HfZrCo2Zn in Imm2
functional: HSE12s
bulk modulus: 154 GPa

Nb3Pd in Pm-3n
functional: HSE06
bulk modulus: 203 GPa

Au2Ag8InSn in Cm
functional: PET-OMat-S (machine-learned potential)
bulk modulus: 80 GPa

KTlIn2F4 in Pm
functional: PBEsol
bulk modulus: 22 GPa

Ca2NF in Fd-3m
functional: PET-MAD-S 1.6 (machine-learned potential)
bulk modulus: 73 GPa

Ti4ZnInC2 in P-6m2
functional: PBEsol
bulk modulus: 135 GPa

BaHfSbP in Cm
functional: SevenNet-l3i5 (machine-learned potential)
bulk modulus: 55 GPa

Fe2Co2NiPt3 in Fmmm
functional: EAM (force field)
bulk modulus: 198 GPa

Ta2MnRu in Fm-3m
functional: PBEsol
bulk modulus: 266 GPa

LuGe2NbO8 in I-4
functional: PET-MAD-S 1.6+D3(BJ) (machine-learned potential)
bulk modulus: 208 GPa

La4CdNiO4 in Cmmm
functional: PET-OMat-S (machine-learned potential)
bulk modulus: 53 GPa

Ba2OPo in P4/nmm
functional: LDA
bulk modulus: 46 GPa

Mg2Ga2O5 in R3m
functional: SevenNet-l3i5 (machine-learned potential)
bulk modulus: 147 GPa

PdInSn in P63mc
functional: PET-OMat-S (machine-learned potential)
bulk modulus: 62 GPa

B2AsP in P-4m2
functional: PBEsol
bulk modulus: 155 GPa

Ba2MgSeO6 in Fm-3m
functional: MACE-MPA-0+D3(BJ) (machine-learned potential)
bulk modulus: 133 GPa